Lu₃Cu₃SeS₅ (P31m, no. 157) by HSE06 -> density ρ 6.477 g/cc, mean NN distance 2.411 angstrom, a 6.767 angstrom, cell length c 6.172 angstrom, average Lu-site bond length (6 nearest neighbors) 2.717 angstrom